{"formula": "TlAu3S2", "sg": "C2/m", "xc": "GGA-PBE", "average Tl-site bond length (12 nearest neighbors) [Å]": 3.610}
{"formula": "BrF3", "sg": "Cmc21", "xc": "PBEsol+D3", "electron effective mass [m₀]": 1.49}
{"formula": "ordered AlP0.6As0.4", "sg": "I-4m2", "xc": "PET-MAD-S 1.6 (machine-learned potential)", "Voigt–Reuss–Hill shear modulus [GPa]": 44.28, "Young's modulus (Voigt–Reuss–Hill average) [GPa]": 110.7, "stiffness matrix element C11 [GPa]": 141.4, "stiffness matrix element C12 [GPa]": 26.07, "stiffness matrix element C13 [GPa]": 54.27, "stiffness matrix element C33 [GPa]": 113.5}
{"formula": "CdI2-type hafnium(IV) selenide", "xc": "optB88-vdW", "remark": "without LO-TO splitting", "highest-frequency Γ mode without LO–TO splitting [cm-1]": 209}
{"formula": "GeSi11", "sg": "Cm", "xc": "GGA-PBEsol", "formation energy per atom [eV per atom]": 0.02}
{"formula": "CrHfF7", "sg": "P21", "xc": "PBE+U", "formation energy per atom [eV per atom]": -3.56}
{"formula": "Eu2AgCuAs2", "sg": "P-6m2", "case": "on the lattice of Eu2AgCuP2", "xc": "GGA-PBEsol", "remark": "doubtful", "DOS within ~0.2 eV of EF [states/eV per atom]": 0.864, "spin polarization ratio near the Fermi energy [%]": 93.62}
{"formula": "GaSc2As3", "sg": "Cmcm", "case": "at 6 GPa", "xc": "GGA-PBE", "atomic volume [Å^3/atom]": 22.8}